Crystal & Case & Method & Remark & Result \\
\hline
reaction WF$_3$Cl(g) → WF$_3$(g) + Cl(g) & - & r2SCAN-D4//ωB97X-D3(BJ) & not checked against measurements; a ground state's spin is unsure & 0 K bond dissociation energy 4.02 eV \\
gaseous SnCl3(OiPr) & name: trichloro(isopropoxo)tin & ωB97M-V//ωB97X-D3(BJ) & not checked against measurements; the ion is at best metastable & adiabatic ionisation energy 9.63 eV \\
wurtzite GaN with Sc on 41.7% of the cation sites, with the dopants filling adjacent basal planes in turn & stress-free, Ga28Sc20N48 cell, single domain & r2SCAN+rVV10 & this method missed its lab check & d$_{33}$ 6.8 pm/V; d$_{31}$ -3.0 pm/V; d$_{15}$ -5.5 pm/V; effective d33,f of a film clamped by its substrate, along c 4.15 pm/V \\
aqueous cleavage of the Si-C bond of Si(OH)3-CH2Cl (a cluster model of a low-k film, as made or after a plasma) by acid hydrolysis with H3O⁺ & 3 further explicit waters, etchant at 1 mol/L, direct path with no adduct & PBE0-D3(BJ)/SMD//B3LYP-D4 & this method missed its lab check; the change with temperature is unreliable; probably too high, as the hydronium must stay beside the bond & lg(k/s⁻¹) per bond from Eyring theory at 80 °C and c(etchant) = 1 mol/L -17.6; lg(k/s⁻¹) per bond from Eyring theory at 160 °C and c(etchant) = 1 mol/L -13.9 \\
single Na adatom on free-standing monolayer h-BN containing a B monovacancy with its 3 edge atoms substituted by O & - & HSE06+rVV10 on r2SCAN+rVV10 geometries & not checked against measurements & cross-layer diffusion barrier starting at the landing site 3.44 eV \\
MIM structure with a monoclinic HfO$_2$(010) dielectric and TiN(001) electrodes & O atom (bonded to 2 Hf at 1.97 to 2.10 Å and 1 Ti at 2.08 Å; 3.0 Å from the defect's centre; 2.0 Å into the monoclinic HfO2(010) from the electrode's outer plane) at interstitial F (2.0 Å into the monoclinic HfO2(010) from the electrode's outer plane) in a stack & r2SCAN ΔSCF & atoms' shifts narrowly missed their lab check; one small model of the interface; the stack has a lower, rebuilt form; includes a wider rearrangement of the stack; atoms move off their sites; the shift's zero is unsure by a few tenths of an eV & O 1s binding energy shift referenced to the average in defect-free monoclinic HfO$_2$(010) at 3–5.5 Å from the metal -0.54 eV \\
hydroxylated monoclinic ZrO2(-111), with 2.3 terminal OH, 2.3 bridging OH and 2.3 H2O per nm² & reaction O-H* + GaMe3 → O-GaMe2* + CH4 (first ligand exchange), 1.33 nm² cell & HSE06-D3(BJ)//r2SCAN+rVV10 & r2SCAN+rVV10 missed its lab check on barriers & apparent barrier referenced to separated reactants -0.39 eV; energy barrier of the reverse surface reaction, from adsorbed products 2.01 eV \\
a single Si adatom on bare Si(100), with buckled dimers (p(2×2)) & - & transition-state theory on r2SCAN+rVV10 & this method missed its lab check on barriers; the search for paths was incomplete; a saddle lies slightly off the traced path; probably depends on the cell's size & single-path hopping rate in the second most favourable direction at 25 °C 3.5e-08 s⁻¹; single-path hopping rate in the second most favourable direction at 100 °C 0.00051 s⁻¹; single-path hopping rate in the second most favourable direction at 250 °C 29 s⁻¹; single-path hopping rate in the second most favourable direction at 400 °C 12000 s⁻¹ \\
bare Ir(111) & reaction F* + SiF3* → SiF4 (ligand's removal by a reducing agent's fragment; following SiF4 → SiF3* + F*; the grafted Si is bonded to one Ir of the surface), 1.02 nm² cell & transition-state theory on RPBE//r2SCAN+rVV10 & not checked against measurements & log10 of the rate constant in s⁻¹ at 100 °C 6.7; log10 of the rate constant in s⁻¹ at 200 °C 7.9; log10 of the rate constant in s⁻¹ at 300 °C 8.7; log10 of the rate constant in s⁻¹ at 400 °C 9.3 \\
CH$_2$CCHCCH$_2$ adsorbed on the Ni/Si-terminated NiSi(111) surface & - & rev-vdW-DF2 & this method missed its lab check & formation energy referenced to gas-phase CH$_4$ and H$_2$ 4.55 eV \\
β-Si$_3$N$_4$(0001) functionalized with NH$_2$ at 6.0/nm² and NH at 6.0/nm² & band of the Si-N stretch of NH2 bonded to Si (mixed with the motion of the slab's own bonds; one mode per cell) at the reacting site after the step N-H* + Hf(NMe2)4 → N-Hf(NMe2)3* + HNMe2, 1.5 nm² cell & rev-vdW-DF2 & the product may have lower forms & average length of the stretching bonds 1.723 angstrom \\
gas-phase reaction Mo(N(CH3)2)4 → Mo(N(CH3)2)3(CH3N) + CH3 & - & optB88-vdW//PBE0-D3(BJ) & not checked against measurements & ΔH_298K of reaction 157.7 kJ/mol \\